| Formula | Case | Functional | Remark | Electronic adsorption energy ΔE_ads, exothermic negative [eV] |
|---|---|---|---|---|
| Se(SiMe3)2 adsorbed on α-cristobalite SiO2(101) with 4.9 single silanols per nm² | non-dissociative adsorption, θ = 0.61 nm⁻² | HSE06-D3//r2SCAN+rVV10 | the same calculation in r2SCAN+rVV10 missed its lab check | -0.97 |